First-principles data

[DFT-PBEsol] α-cristobalite SiO2(101) with 4.9 single silanols per nm², band of the Si-O stretch of OH bonded to Hf and Si (one mode per cell) at the reacting site before the step O-HfCl3* + HCOOH → O-HfCl2(O2CH)* + HCl (earlier: HfCl4 binds at O-H and loses Cl as HCl), 1.6 nm² cell: mean length of the stretching bonds = 1.685 Å
[HSE06 ΔSCF on r2SCAN+rVV10 geometries] amorphous Al2O3 bearing 7.2 fluorine atoms per square nanometer, O atom (bonded to C and Al, and to Al of the surface) of intact adsorbed AlMe2(OiPr), coverage 0.90 per nm² (remark: not checked against measurements; one small patch, and a learned potential made the glass; the surface is metastable, as it has a lower form; a bond of the surface opens): core-level O 1s binding-energy shift (relative to O bonded to C and Al in gaseous AlMe2(OiPr)) = 1.67 eV
[RPBE on rescaled r2SCAN geometries] Mo3Al (Pm-3n), Ar trapped at a vacancy of Mo (remark: not checked against measurements): log10 of the vacancies per host atom needed to trap half of the Ar (100 °C) = -86.4, log10 of the vacancies per host atom needed to trap half of the Ar (400 °C) = -48.4, log10 of the vacancies per host atom needed to trap half of the Ar (800 °C) = -30.8
[harmonic transition-state theory on rev-vdW-DF2] reaction chd* → cyclo[CH2CHCHCHCHCH]* + H* on Rh(111) precovered with 11.9 H per nm², 1.01 nm² cell, chd: 1,3-cyclohexadiene (remark: this method missed its lab check on clean surfaces' barriers; may be too fast, as any rise to the separated fragments isn't counted): log10 of the forward rate constant in s⁻¹ (200 °C) = 8.5, log10 of the forward rate constant in s⁻¹ (300 °C) = 9.3, log10 of the forward rate constant in s⁻¹ (400 °C) = 9.8